Q: What does LDA on r²SCAN+rVV10 geometries give for the (010) 180° domain wall in orthorhombic Pca21 ZrO₂ (with the tetragonal pattern kept and the polar layers shifted by half a cell, at +2% biaxial strain across the polar axis) (remark: not checked against measurements)?
A: The wall energy is 265.9 mJ/m² and the barrier for the whole wall to move one step (with oxygen staying in its cation tetrahedron) is 70.1 mJ/m².

Task: estimate the r²SCAN+rVV10 result for Na adatom on a free-standing 1H-MoTe₂ monolayer containing a single top-layer Te vacancy (remark: this method missed its lab check).
Answer: binding energy (at its deepest site, against the free atom, positive if bound) 2.33 eV, energy relative to the free atom (at the transition state for passing through) 1.62 eV, energy relative to bulk Na (at its deepest site) -1.20 eV, energy relative to bulk Na (at the transition state for passing through) 2.76 eV, energy relative to an adatom on the pristine sheet (at its deepest site) -1.22 eV and energy relative to an adatom on the pristine sheet (at the transition state for passing through) 2.73 eV

Task: estimate the r2SCAN result for the Σ57 (445)[1-10] symmetric tilt grain boundary in fcc Al (remark: not checked against measurements).
Answer: work of separation 1.50 J/m²

Q: What does r²SCAN-D4//ωB97X-D3(BJ) give for the gas-phase dissociative ionization e⁻ + NEt3 → CH3CH2N(CH2CH2)CH2CH3⁺ (rearranged) + H + 2 e⁻ (parent molecule: triethylamine)?
A: The thermochemical threshold energy at 0 K is 8.58 eV.